DFT results

Formula & Symmetry & System & expt. & Method & Remark & ε(0) \\
\hline
cubic RbKMg$_{2}$F$_{6}$ (rubidium potassium magnesium fluoride) & No. 225 & - & - & DFT-PBE & - & 7.0 \\
trigonal InScN$_{2}$ (indium scandium nitride) & No. 156 & - & - & DFT-PBE & - & 13.4 \\
tetragonal LiGaSe$_{2}$ (LGSe) & No. 122 & - & - & DFT-PBEsol & - & 8.7 \\
monoclinic Na$_{3}$Sc$_{2}$InS$_{6}$ (sodium scandium indium sulfide) & No. 12 & - & - & DFT-PBEsol & - & 15.8 \\
CuAu-ordered GaAlN2 & P-4m2 & - & - & DFT-PBEsol & - & 9.3 \\
rhombohedral Ba$_{2}$SrAl$_{3}$Ge$_{3}$H$_{3}$ & No. 146 & - & - & DFT-PBEsol & doubtful & 20.4 \\
cubic NaLi$_{3}$Br$_{4}$ (sodium lithium bromide) & No. 221 & - & - & DFT-PBEsol & doubtful & 17.5 \\
tetragonal Sr$_{4}$H$_{4}$BrCl$_{3}$ & No. 107 & - & - & DFT-PBEsol & - & 9.1 \\
ZrPtGe & F-43m & - & - & PW91 & - & 21.6 \\
tetragonal BGa$_{2}$AlN$_{4}$ & No. 111 & - & - & DFT-PBEsol & - & 10.3 \\
Al3PN2 & Cmc21 & - & - & DFT-PBEsol & - & 12.4 \\
wurtzite silicon carbide & - & -1.5% biaxial strain in the (0001) plane & unstrained SiC (α, P63mc): static permittivity = 9.7 (298 K, DC) & DFT-PBEsol & - & 10.4 \\